Simulation summary

Formula  System  Theory  Remark  Bond dissociation energy D_0 [eV]
dissociation of InH(NH₂) into In(NH₂) and H in the gas phase  -  ωB97M-V//ωB97X-D3(BJ)  not checked against measurements  1.09
gas-phase dissociation SnMeF2 → SnF2 + CH3  -  ωB97M-V//ωB97X-D3(BJ)  not checked against measurements  0.76
the gas-phase dissociation HfCpMe → HfMe + Cp  -  r2SCAN-D4//ωB97X-D3(BJ)  not checked against measurements  4.36
dissociation of HCOOH into HOCO and H in the gas phase  parent molecule: formic acid  PBE0-D3(BJ)//ωB97X-D3(BJ)  not checked against measurements  4.10
dissociation of MoOClI into MoClI and O in the gas phase  -  PBE0-D3(BJ)//ωB97X-D3(BJ)  not checked against measurements  6.40
dissociation of gaseous TiCl(NH₃) into TiCl and NH₃  -  ωB97M-V//ωB97X-D3(BJ)  not checked against measurements; a ground state's spin is unsure  1.02
dissociation of SiI₃ into SiI₂ and I in the gas phase  -  PBE0-D3(BJ)//ωB97X-D3(BJ)  not checked against measurements  1.77
dissociation of IrO₂I into IrOI and O in the gas phase  -  ωB97M-V//ωB97X-D3(BJ)  not checked against measurements; unsure, as CCSD(T) disagrees; includes a large, rough spin-orbit shift; a ground state's spin is unsure; spin-contaminated  4.94